CrCoPt2 (P4/mmm), V_{Co}× defect, 32 atoms per supercell, pure elements as reference by GGA-PBEsol (remark: doubtful) -> E_f 1.24 eV
ordered InAs0.25P0.25Sb0.5 (I-4) by HSE06 -> effective mass of electrons 0.03 mₑ
Ti2Ni2AlBi (I-42d) by r²SCAN -> unit-cell parameter a 5.873 Å, lattice parameter c 11.74 Å
TiTaAl, (10-10) film, about 8 Å thick by HSE06 -> electronic density of states near the Fermi level (within about 0.2 eV) 0.595 states/eV per atom